DFT results

HISS run on (001)-oriented NaSO₄ surface in P-1, 5.8 Å film finished: EA = 1.4 eV
PBEsol+DMFT run on La₃Co₂Ni₄ in C2/m finished: largest screened d-shell local moment in the paramagnetic phase = 0.447 μB, maximum instantaneous local moment of a d shell = 1.504 μB
r²SCAN+rVV10 run on (100)-oriented Nb₈Ni surface in I4/mmm, 4.8 Å film finished: E_surf = 2.9 J m-2
N12 run on SrCaTe4 in P4/nbm finished: heat of formation = -1.0 eV/atom